[r2SCAN on HSE06 geometries] wurtzite GaN (P63mc, no. 186), (In_Ga + Ca_Ga) complex, charge 0, spin 1/2, about C1 symmetry, nucleus: Ca with 4 N at 2.20 to 2.26 Å, part of the defect, 2.26 Å from the atom with the most spin (remark: the isotropic part lacks core polarization): ⁴³Ca Fermi contact coupling = -1.41 MHz, anisotropic ⁴³Ca hyperfine constant b (A∥ = a + 2b) = -6.42 MHz